ferroelectric orthorhombic HfO2, Ag_Hf by DD-RSH-CAM -> distance from the Ag atom to its nearest neighbour, O (charge -2) 2.08 Å, displacement of the Ag atom from the lattice site (charge -2) 0.17 Å, distance from the Ag atom to its nearest neighbour, O (charge -3) 2.20 Å, displacement of the Ag atom from the lattice site (charge -3) 0.10 Å
clean (111) surface of rhodium, surface Rh atom (bonded to 9 Rh, and to N of the adsorbate; 0.2 Å above the adsorbate-free surface's top heavy atom) beside intact adsorbed NMe3, 1.01 nm⁻² coverage by r2SCAN ΔSCF on r2SCAN+rVV10 geometries (remark: its lab check passed, but had no case like this) -> core-level Rh 3d5/2 binding energy (from the Fermi level, calibrated to one measured line) 307.11 eV, core-level Rh 3d5/2 binding-energy shift (relative to the substrate's own line) -0.11 eV, initial-state part of the Rh 3d5/2 shift (relative to the substrate's own line) -0.26 eV, final-state (screening) part of the Rh 3d5/2 shift (relative to the substrate's own line) 0.15 eV
α-quartz GeO2, In_Ge by r2SCAN with HSE06 band edges + a polaron self-interaction correction (remark: the host's gap may be too narrow; the carriers probably lie mostly on the host's atoms; this method missed its lab check) -> transition level above valence band (0/-1) 2.34 eV, transition level below conduction band (0/-1) 3.14 eV
InGaZnO4 (amorphous), O atom (bonded to 2 In, 1 Ga and 1 Zn; to 1 In, 1 Ga and 1 Zn without the defect; 2.93 Å from the defect) at an O vacancy (charge 0; the missing O was bonded to 1 Ga and 2 Zn; nearest metals Ga at 1.5 Å, Zn at 1.5 Å, Zn at 2.2 Å, Ga at 3.2 Å and Ga at 3.6 Å) by r2SCAN (remark: not checked against measurements; a learned potential made the glass; with the core hole its sign may differ) -> initial-state O 1s binding-energy shift (relative to its element's mean in the defect-free film) 0.13 eV, initial-state O 1s binding-energy shift (relative to the same atom without the defect) -0.08 eV
free-standing α-Ga2O3(11-20) slab (corundum, R-3c) with 6 cation layers, indexed with a = 5.0 Å, b = 5.0 Å, c = 13.4 Å, no adsorbates by LDA on r2SCAN+rVV10 geometries (remark: not checked against measurements) -> surface energy (mean of both faces) 1.76 J/m², energy relative to the bulk β (C2/m) phase 348.5 meV per cation, energy of the crystal that it was cut from relative to the bulk β (C2/m) phase -6.1 meV per cation, magnitude of the difference between its faces' vacuum levels 0.00 eV
wurtzite AlN with B on 4.17% of the cation sites, (0001) film at +3% biaxial strain, one quasi-random Al46B2N48 cell by PBEsol (remark: not checked against measurements) -> longitudinal sound speed along c at open circuit 10.19 km/s
P21/c ZrO2 with 6.25% of the cations replaced by Y, charge-balanced by O vacancies at 1.56% site concentration, fully relaxed, single Zr30Y2O63 SQS by LDA -> mean static permittivity (at fixed strain) 19.0, mean optical permittivity 5.18, lowest principal static permittivity (at fixed strain) 16.0, middle principal static permittivity (at fixed strain) 19.6, highest principal static permittivity (at fixed strain) 21.4
gaseous AsF4, name: arsenic tetrafluoride by ωB97M-V//ωB97X-D3(BJ) -> change in the cation's energy on relaxing from the neutral's geometry -2.20 eV, change in the anion's energy on relaxing from the neutral's geometry -1.18 eV
adsorbed WF6 on clean InP(110), molecularly adsorbed at 0.68 per nm² by ωB97M-V//r2SCAN+rVV10 (remark: the same calculation in r2SCAN+rVV10 missed its lab check) -> adsorption energy (negative if bound) -0.84 eV
gas-phase negative ion formation via e⁻ + SiClBr2I → SiClBr2 + I⁻ by PBE0-D3(BJ)//ωB97X-D3(BJ) (remark: not checked against measurements) -> thermochemical threshold energy at 0 K 0.00 eV
bare GaAs(001)-c(4×4) (β structure), reaction As4(g) → As4* (adsorption of a growth species), lateral cell area of 1.28 nm² by rev-vdW-DF2//r2SCAN+rVV10 (remark: not checked against measurements) -> adsorption energy (negative if bound) -0.55 eV
wurtzite Al0.75Sc0.25N:Si with 18.8% cation-site substitution and 6.25% of cation sites vacant for charge compensation, fully relaxed, single Al24Sc12Si9N48 SQS by HSE06 (remark: the same calculation in r2SCAN+rVV10 missed its lab check) -> electromechanical coupling kt² 20.6 %